DFT results

compound & space group & case & method & remark & result & measured \\
\hline
GaB$_{4}$P$_{4}$Sb & I$\bar{4}$ & - & PBEsol & - & static dielectric constant 11.6 & - \\
V$_{5}$FeRu$_{2}$ & Cmmm & - & r²SCAN & doubtful: the cells may be in different spin or electronic states, so their differences needn't come from the stated change & energy of mixing from V5Ru3 and V5Fe3 in the Cmmm structure 37.81 meV/atom & - \\
SnS$_{2}$ & R$\bar{3}$m & ε$_{biax}$ = +1.6% in the (0001) plane & LDA (VWN) & - & calculated band gap 1.03 eV & unstrained SnS2 (CdI2 type, berndtite, P-3m1): band gap 2.2 eV \\
BeSe & P$\bar{3}$m1 & - & rev-vdW-DF2 & - & energy relative to the zinc blende structure 107.5 meV/atom & - \\
InGa3P4 & P-43m & on the lattice of InGa3As4 & SG4 & - & calculated smallest direct gap 0.565 eV & - \\
SrCaAlTaO$_{6}$ & F$\bar{4}$3m & - & MACE-MPA-0 (machine-learned potential) & doubtful: the cell and its end members may not have kept one structure & energy of mixing from Sr2AlTaO6 and Ca2AlTaO6 in the Fm-3m structure 2.303 meV/atom & - \\
Lu$_{2}$AuCuGe$_{2}$ & P3m1 & - & r²SCAN & doubtful & Drude plasma energy (along c) 1.092 eV; resistivity times mean free path, ρλ (along c) 184.8 10⁻¹⁶ Ω m² & - \\
Na2AgAuSe2 & P-6m2 & - & HSE06 & - & density of states within about 0.2 eV of the Fermi level 0.026 states/eV per atom & - \\